| formula | symmetry | case | functional | remark | result | experimental value |
|---|---|---|---|---|---|---|
| MgOsO4 | Pnc2 | - | optB88-vdW+U | - | calculated energy band gap 0.0 eV | - |
| Al1 As1 B2 P2 | Imm2, #44 | - | LC-ωPBE | - | calculated energy band gap 5.7 eV | - |
| Cu2 Hf1 Rb2 S4 | C222, #21 | +1.5% uniaxial strain along [001] | r²SCAN-L | - | mean atomic volume 24 Å³ per atom | - |
| Mn2 Sc1 Si2 | I4/mmm, #139 | - | DFT-HSE06 | - | density of states N(E) averaged over approximately EF ± 0.2 eV 0.242 states/eV per atom; spin polarization near EF -23.72 %; maximum local spin moment 3.885 μ_B | - |
| Mo1 S4 Te1 | P2/m, #10 | - | DFT-r2SCAN | doubtful: it includes the strain energy of another functional's geometry | mixing energy relative to TeS₂ and MoS₂ in the R-3m structure 7.773 meV/atom | - |
| As4 Mg3 Mo1 | Pmn2₁, #31 | - | DFT-r2SCAN | - | ΔHf -0.3 eV per atom | - |
| Ag1 Ta1 Zr1 | P4/nmm, #129 | - | DFT-PBEsol | - | ΔHf -0.1 eV per atom | - |
| BeZn3TeS3 | R3m | - | PET-MAD-S 1.6 (machine-learned potential) | - | ΔHf -0.9 eV per atom | - |
| Sc2 Se1 Te2 | Cc, #9 | - | DFT-PBEsol | without LO-TO splitting | highest optical phonon frequency at Γ 277 cm⁻¹ | - |
| Pd3 Ti2 | C2/m, #12 | - | DFT-r2SCAN | - | cell parameter a 8.784 Å; length of lattice vector b 3.744 Å; c-axis length 6.268 Å; ρ 9.042 g/cm³; mean distance to the closest neighbouring atom 2.666 Å; β (conventional cell) 132.3 deg | - |
| Mg1 O1 | Fm-3m, #225 | +1.5% uniaxial strain along [111], other dimensions held | DFT-HSE06 | - | calculated minimum direct band gap 6.363 eV; ΔE vs. the undeformed cell 2.479 meV/atom; longitudinal stress in uniaxial tension (+) or compression (−) 5.592 GPa | unstrained Mg1 O1 (Fm-3m): band gap = 7.7 eV (direct, optical) |
| NaYSSe | R3m | - | DFT-HSE06 | - | calculated minimum direct band gap 3.802 eV | - |
| C2 K1 Na1 Pd1 | P3m1, #156 | - | DFT (LDA) | without LO-TO splitting | highest optical phonon frequency at Γ 1866 cm⁻¹ | - |
| Pb4 S3 Se2 Sn1 | Imm2, #44 | -1% biaxial strain in the (100) plane | DFT (LDA) | - | ΔE vs. the undeformed cell 1.971 meV/atom; average in-plane normal stress (+ tensile, − compressive) -1.211 GPa | - |
| Sr2YScPt4Zn2 | C222 | - | DFT-HSE06 | - | calculated energy band gap 0.0 eV | - |
| Br6 K2 La1 Rb1 | R3, #146 | - | MACE-MPA-0 (machine-learned potential) | - | Hill-averaged shear modulus GH 3.83 GPa; VRH Young's modulus 10.39 GPa; stiffness matrix element C11 17.81 GPa; stiffness matrix element C12 10.58 GPa; stiffness matrix element C13 9.52 GPa; stiffness matrix element C33 14.25 GPa | - |
| Au1 Ga1 S1 Se1 | R3m, #160 | on the lattice of InGaSSe | HSE06+D3(BJ) | - | density of states N(E) averaged over approximately EF ± 0.2 eV 0.468 states/eV per atom | - |
| Al3 Cu1 Ge2 Sc3 | P-62m, #189 | - | PET-OMAD-S (machine-learned potential) | - | lowest q = 0 optical phonon frequency ν_opt (minus sign if imaginary) 125.7 cm⁻¹ | - |
| As7 N1 Sn4 | R3, #146 | - | DFT-r2SCAN | without LO-TO splitting | highest optical phonon frequency at Γ 460 cm⁻¹ | - |
| Co1 Fe2 Mn1 | R-3m, #166 | - | MACE-MPA-0 (machine-learned potential) | - | ΔHf 0.1 eV per atom | - |
| S1 Sc2 Se3 Y2 | Pm, #6 | -3% biaxial strain in the (001) plane | PET-OMat-S (machine-learned potential) | - | ΔE vs. the undeformed cell 15.26 meV/atom; average in-plane normal stress (+ tensile, − compressive) -3.756 GPa | - |
| Fr2 Te2 Zn1 | Ibam, #72 | - | DFT-PBEsol | - | lowest q = 0 optical phonon frequency ν_opt (minus sign if imaginary) 30.00 cm⁻¹; one-third of the trace of the high-frequency dielectric tensor 5.249; mean long-wavelength refractive index 2.291 | - |
| CuAuAgIn | I-4m2 | - | DFT-HSE06 | - | lowest q = 0 optical phonon frequency ν_opt (minus sign if imaginary) 90.69 cm⁻¹ | - |
| Mg2SiO4 | P-3m1 | +2.4% uniaxial strain along [11-20] | DFT-r2SCAN | - | lowest q = 0 optical phonon frequency ν_opt (minus sign if imaginary) 155.0 cm⁻¹; one-third of the trace of the high-frequency dielectric tensor 2.705; mean long-wavelength refractive index 1.645 | unstrained Mg2SiO4 (olivine): refractive index = 1.651 (at 589 nm, mean index) |